When a Hf atom (bonded to 4 N, and to O of the surface) of intact adsorbed Hf(NEt2)4 on hydroxylated monoclinic HfO2(-111), with 2.3 terminal OH and 2.3 bridging OH per nm² (coverage 0.57 per nm²) is calculated with r2SCAN+rVV10 (remark: at best metastable, as a reacted form is lower), the smallest bonded Hf–N distance is 2.07 Å, the Hf-N bond length (max) is 2.12 Å, the Hf(adsorbate)-O(surface) bond distance is 2.30 Å and the Δz above the uppermost heavy atom of the adsorbate-free surface is 2.4 Å.